Mg6Cd9Bi2Se13 in P1, close pair by r²SCAN -> d_min(Bi–Bi) 3.160 Å
BiSb11Te12 in #6, close pair by r2SCAN+D3(BJ) -> d_min(Bi–Bi) 4.307 Å